## gaseous ZnEt2(py)⁺, doublet, cation of: diethyl(pyridine)zinc
ωB97X-D3(BJ) results
shortest Zn-C distance (center to ligand): 1.964 Å
longest Zn-C distance (center to ligand): 2.258 Å
Zn-N distance: 2.000 Å
C-Zn-C angle: 106 degrees
smallest C-Zn-N angle: 108 degrees
largest C-Zn-N angle: 146 degrees

## gaseous Zn(EtCp)⁻, singlet, in loosely held pieces, anion of: (ethylcyclopentadienyl)zinc
ωB97X-D3(BJ) results
shortest Zn-C distance: 2.775 Å